a-InZnO (In:Zn = 2:1), In atom (bonded to 6 O; 3.94 Å from the defect) at an O vacancy (charge +2; the missing O was bonded to 2 In and 1 Zn; nearest metals Zn at 1.5 Å, In at 2.1 Å, Zn at 2.7 Å, In at 2.9 Å and Zn at 3.1 Å) by HSE06 on r2SCAN geometries (remark: such values missed their lab check, which had only other elements; a learned potential made the glass) -> ¹¹⁵In nuclear quadrupole coupling constant (C_Q) 353 MHz
a-InGaO (In:Ga = 2:1), In atom (bonded to 6 O; 3.89 Å from the defect) at an O vacancy (charge +2; the missing O was bonded to 4 In; nearest metals In at 1.8 Å, In at 2.3 Å, In at 2.5 Å, In at 2.8 Å and Ga at 3.5 Å) by HSE06 on r2SCAN geometries (remark: such values missed their lab check, which had only other elements; a learned potential made the glass; includes a lasting rearrangement of the glass) -> ¹¹⁵In nuclear quadrupole coupling constant (C_Q) 197 MHz
a-In2O3, In atom (neighbours O at 2.10, 2.11, 2.14, 2.16 and 2.25 Å; nearest metal In at 3.23 Å; 2.61 Å from the defect) at interstitial H (charge +1; as a hydroxyl; nearest metals In at 2.6 Å, In at 2.7 Å, In at 2.7 Å, In at 2.9 Å and In at 2.9 Å) by HSE06 on r2SCAN geometries (remark: such values missed their lab check, which had only other elements; a learned potential made the glass) -> ¹¹⁵In nuclear quadrupole coupling constant (C_Q) -215 MHz, asymmetry ηQ of the quadrupole coupling tensor 0.79
a-InGaO (In:Ga = 1:1), In atom (with a share of the trapped electrons; neighbours O at 2.12, 2.16, 2.19, 2.34 and 2.38 Å; nearest metal In at 2.77 Å; 2.69 Å from the defect) at interstitial H (charge -1; as a hydroxyl; nearest metals Ga at 2.5 Å, In at 2.5 Å, In at 2.7 Å, In at 2.7 Å and In at 2.8 Å) by LAK on r2SCAN geometries (remark: such values missed their lab check, which had only other elements; a learned potential made the glass; it may ionize in a larger cell; metals trap two of the electrons, and in HSE06 such forms are almost never as stable as charge +1; includes a lasting rearrangement of the glass) -> ¹¹⁵In nuclear quadrupole coupling constant (C_Q) -267 MHz, asymmetry ηQ of the quadrupole coupling tensor 0.43